bilayer of GaSe-type GaInS2 (S-In-Ga-S from the bottom) on SnS2 midway between AbC AbbA and AbC BccB stacking, site order bottom to top, uppercase = anion, coherently strained layers
functional: DFT-LDA
remark: not checked against measurements
energy relative to AbC AbbA stacking: 16.57 meV per unit cell
interlayer separation measured between the facing planes of atoms: 2.983 Å
electrostatic potential difference (vacuum above minus vacuum below): 416.7 mV